Q: What does LDA give for Fe2VGa (Fm-3m)?
A: The crystal density is 8.84 g/cc, the E_hull (compound itself excluded from the hull) is -128 meV/atom and the DOS(EF) is 0.10 per eV per atom.

Q: What does r2SCAN give for CuAuAl2O4 (10-11) (P-6m2, hexagonal) (remark: may be polar)?
A: The surface energy per unit area is 1.46 J/m^2.

Task: estimate the r2SCAN result for La2O (P4/mmm, tetragonal).
Answer: atomic volume 23.1 Å³ per atom

Task: estimate the r2SCAN result for NbGeAs (P4/nmm).
Answer: atomic volume 17.0 Å³ per atom

Task: estimate the r2SCAN result for KDyTe2 (R-3m, rhombohedral) (remark: 4f moments left out).
Answer: net magnetization 0.00 μB per atom

Q: What does r2SCAN+rVV10 give for Cd2ZnS3 (Cmc2_1, orthorhombic)?
A: The crystal density is 4.66 g/cc, the E_hull (compound itself excluded from the hull) is 3 meV/atom and the cohesive energy Ec is 3.09 eV/atom.

Task: estimate the r2SCAN result for Li3Cd3Sn (R-3m, rhombohedral).
Answer: net magnetization 0.00 μB per atom

Q: What does r2SCAN give for AgCd2GaS4 (Pmn2_1, orthorhombic)?
A: The crystal density is 4.70 g/cc, the E_hull (compound itself excluded from the hull) is -1 meV/atom and the cohesive energy Ec is 3.17 eV/atom.
Experimentally, it has a density of 4.7557 g/cm³ (orthorhombic, X-ray density).

Q: What does r2SCAN give for SrZnGe (10-13) (P6_3/mmc, hexagonal)?
A: The surface energy per unit area is 0.93 J/m^2.

Task: estimate the r2SCAN result for Sr3Al2P4 (C2/c, monoclinic).
Answer: electronic part of the relative permittivity at the r²SCAN level 7.31

Task: estimate the r2SCAN+rVV10 result for Al2Te4O11 (P2_1/c, monoclinic).
Answer: net magnetization 0.00 μB per atom

Q: What does r2SCAN give for HfTi3C4 (C2/m, monoclinic)?
A: The net magnetization is 0.00 μB per atom.

Q: What does r2SCAN give for Mn3Co4Ge (I4/mmm)?
A: The bulk modulus B is 206 GPa.

Q: What does TDDFT on the F centre (PBE0, in an embedded cluster) give for K4MgCl6 (R-3c)?
A: The mean F-band absorption energy E_abs from time-dependent DFT is 2.78 eV, the TDDFT transition energy of the lowest F-center sub-band is 2.56 eV and the F-center band splitting (TDDFT) is 0.45 eV.

Task: estimate the DD-r2SCANH with spin-orbit coupling result for AgGaSeS (Cc, monoclinic).
Answer: smallest vertical gap relative to the band gap Eg, both from DD-r2SCANH 0.00 eV

Task: estimate the HSE06 result for LiB6C (Amm2, orthorhombic).
Answer: theoretical energy band gap 2.05 eV

Q: What does r2SCAN+rVV10 give for the (11-21) surface of SrGa5 (P6/mmm)?
A: The WF is 3.84 eV.

Task: estimate the r2SCAN+D4 result for stage-2 LiC12.
Answer: atomic volume 8.6 Å³ per atom

Q: What does r2SCANh give for Bi17In6GaO36 (P1, triclinic)?
A: The theoretical energy band gap is 3.35 eV.

Q: What does PBEsol give for V4AlGeC2 (P-6m2, hexagonal)?
A: The crystal density is 5.86 g/cc, the E_hull (compound itself excluded from the hull) is 1 meV/atom and the DOS(EF) is 0.44 per eV per atom.

Task: estimate the r2SCAN result for Fe3Co5 (Cmmm, orthorhombic).
Answer: shear elastic modulus 109 GPa and modulus of elasticity in tension 276 GPa

Task: estimate the r2SCAN result for Ca2InPN4 (Pmn2_1, orthorhombic).
Answer: atomic volume 14.3 Å³ per atom

Q: What does HSE06 give for KLiGd2Mo4O16 (C2/c, monoclinic)?
A: The theoretical energy band gap is 4.72 eV.

Task: estimate the r2SCAN+rVV10 result for Y3Cu4Sn4 (Immm).
Answer: theoretical energy band gap 0.00 eV